According to WC, cubic Mn3V (Pm-3m) has a formation energy of 0.06 eV/atom.
At the DFT-PBEsol level, rhombohedral InPTeZn (R3m) shows a highest zone-centre vibration of the computed cell of 332.5 cm⁻¹.
According to DFT-r2SCAN, trigonal AsInLi (P-3m1) (remark: doubtful: the gap is so narrow that the bands may be inverted) has an electron effective mass of 0.06 m_e.
At the DFT-r2SCAN level, rhombohedral Ge4STe3 (R-3m) shows a formation energy of -0.01 eV/atom.
According to r2SCAN+D3(BJ)-ATM, tetragonal S4TeZn5 (I-4) has a computed band gap of 2.37 eV.
At the PET-OMat-S (machine-learned potential) level, cubic Cu4GdIn (F-43m) shows a volume of 16.0 Å³/atom.
At the AM05 level, tetragonal CuGaPd2 (P4/mmm) shows a computed band gap of 0.00 eV.
At the MACE-MPA-0 (machine-learned potential) level, cubic MnNi4Sc (F-43m) shows a bulk modulus of 142 GPa.